- Ge2 La1 Ru2 Sr1 [P4mm, tetragonal]: HISS lowest zone-center optical phonon frequency (negative if imaginary) 99.69 cm-1
- Au6Mn5 [Immm]: MACE-MPA-0 (machine-learned potential) (remark: not the ground state) lowest zone-center optical phonon frequency (negative if imaginary) 45.21 cm-1
- La4 Zn3 [R-3, rhombohedral]: r²SCAN lowest zone-center optical phonon frequency (negative if imaginary) -55.26 cm-1
- Cd6 S2 Se5 Zn1 [R3m, rhombohedral]: Stillinger-Weber (force field) lowest zone-center optical phonon frequency (negative if imaginary) 30.47 cm-1
- Ge2 Pb1 Si1 [Pmm2, orthorhombic]: GGA-PBEsol lowest zone-center optical phonon frequency (negative if imaginary) 35.55 cm-1
- Ag4 Mg2 Sr1 [I4/mmm, tetragonal]: PET-OMat-S (machine-learned potential) lowest zone-center optical phonon frequency (negative if imaginary) 64.63 cm-1
- Al4 As3 Na4 P1 [P1, triclinic]: PET-OMAD-S (machine-learned potential) lowest zone-center optical phonon frequency (negative if imaginary) 55.85 cm-1
- Bi1 Fe1 Ga2 O6 [R3, rhombohedral]: MACE-MPA-0 (machine-learned potential) (remark: not the ground state) lowest zone-center optical phonon frequency (negative if imaginary) 114.1 cm-1
- LaHI2 [R3m]: rVV10 lowest zone-center optical phonon frequency (negative if imaginary) 69.78 cm-1
- Au5GaP [P4/mmm]: HSE lowest zone-center optical phonon frequency (negative if imaginary) 28.79 cm-1
- Cu2 Si2 U1 [P4/nmm, tetragonal]: PET-OMat-S (machine-learned potential) lowest zone-center optical phonon frequency (negative if imaginary) 47.97 cm-1
- YAgTeSe [P2/m]: PET-MAD-S 1.6 (machine-learned potential) lowest zone-center optical phonon frequency (negative if imaginary) -34.97 cm-1
- Ga2 N5 Sc3 [C2/m, monoclinic]: SevenNet-l3i5 (machine-learned potential) lowest zone-center optical phonon frequency (negative if imaginary) 89.58 cm-1
- Al3 Mo13 [Amm2, orthorhombic]: MACE-MPA-0 (machine-learned potential) lowest zone-center optical phonon frequency (negative if imaginary) 117.1 cm-1
- Na2 P1 S4 Tl1 [I-42m, tetragonal]: SevenNet-l3i5 (machine-learned potential) lowest zone-center optical phonon frequency (negative if imaginary) 27.56 cm-1
- Cu5 O4 P1 Te1 [P4/nmm, tetragonal]: MACE-MPA-0 (machine-learned potential) lowest zone-center optical phonon frequency (negative if imaginary) -49.06 cm-1
- Bi2 Se3 Sn3 Te3 [C2/m, monoclinic]: MACE-MPA-0 (machine-learned potential) lowest zone-center optical phonon frequency (negative if imaginary) -44.81 cm-1
- C7 Hf3 Si4 [R3m, rhombohedral]: SevenNet-0 (machine-learned potential) lowest zone-center optical phonon frequency (negative if imaginary) 32.57 cm-1
- Co3 Fe1 Ni3 [I4mm, tetragonal]: EAM (force field) lowest zone-center optical phonon frequency (negative if imaginary) 92.01 cm-1
- L12 TiPd3, +1.2% biaxial strain in the (111) plane: HSE lowest zone-center optical phonon frequency (negative if imaginary) 109.9 cm-1
- Cu7 Nb1 [Fm-3m, cubic]: MACE-MPA-0 (machine-learned potential) lowest zone-center optical phonon frequency (negative if imaginary) 51.60 cm-1
- Cs1 K5 P2 [P3m1, trigonal]: r²SCAN lowest zone-center optical phonon frequency (negative if imaginary) 44.92 cm-1
- Ga1 Hf4 O8 [F-43m, cubic]: GGA-PBEsol lowest zone-center optical phonon frequency (negative if imaginary) 48.31 cm-1
- Ge1 Mg1 Rb2 S4 [I-42m, tetragonal]: PET-MAD-S 1.6 (machine-learned potential) lowest zone-center optical phonon frequency (negative if imaginary) 55.42 cm-1